Mg4SSeTe2 (space group #156)
functional: r2SCAN meta-GGA
directionally averaged hole effective mass (harmonic mean): 0.555 mₑ

NaAg4Br5 (sodium silver bromide) (space group #139)
functional: GFN1-xTB (tight binding)
remark: doubtful
directionally averaged hole effective mass (harmonic mean): 1.557 mₑ

Cs2SrSnTe4 (cesium strontium tin telluride) (space group #121)
functional: r2SCAN meta-GGA
directionally averaged hole effective mass (harmonic mean): 0.698 mₑ

Be4S3O (space group #38)
functional: r2SCAN meta-GGA
directionally averaged hole effective mass (harmonic mean): 0.552 mₑ
highest zone-center phonon frequency of the computed cell: 706.1 cm-1

CdMgZn2Te4 (cadmium magnesium zinc telluride) (space group #82)
functional: DFT (PBEsol)
directionally averaged hole effective mass (harmonic mean): 0.225 mₑ
Hill-averaged shear modulus GH: 17.30 GPa
polycrystalline Young's modulus (Hill): 45.89 GPa
single-crystal elastic constant C11: 59.41 GPa
single-crystal elastic constant C12: 36.87 GPa

C2FNO (space group #2)
functional: r2SCAN+D3(BJ)
remark: doubtful
directionally averaged hole effective mass (harmonic mean): 7.024 mₑ

Cd5ZnSe3Te3 (space group P3m1)
functional: TASK
directionally averaged hole effective mass (harmonic mean): 0.364 mₑ

AgAlTe2 (silver aluminum telluride) (space group #156)
functional: r2SCAN+D3(BJ)
remark: doubtful: the gap is so narrow that the bands may be inverted
directionally averaged hole effective mass (harmonic mean): 0.357 mₑ